Calculated properties

Au on the Si site (Au(Si)) in β-trisilicon tetranitride (charge +1, spin 1, about C1 symmetry, nucleus: N with 2 Si at 1.74 to 1.75 Å and 1 Au at 2.04 Å, 2.98 Å from the atom with the most spin) was studied in PBEsol on HSE06 geometries, where its isotropic ¹⁴N hyperfine coupling a equals 6.01 MHz, its axial ¹⁴N hyperfine coupling b (A∥ = a + 2b) equals 4.02 MHz, its quadrupole coupling eQVzz/h of ¹⁴N equals 3.99 MHz and its net spin on the atom (in its Voronoi cell) equals 0.173 electrons.